Computed values

compound	symmetry	experiment	theory	energy of formation [eV/atom]
rock-salt LiCl	Fm-3m	formation enthalpy = -408.8 kJ/mol (cubic, 298 K)	revPBE+D3	-2.02
vacancy-ordered double perovskite Br6Rb2Sn	-	-	rev-vdW-DF2	-1.24
AsNaS2	P21/c, monoclinic	-	optB88-vdW	-0.69
monoclinic BLiO2	-	formation enthalpy = -1032.2 kJ/mol (298.15 K)	DFT-r2SCAN	-2.54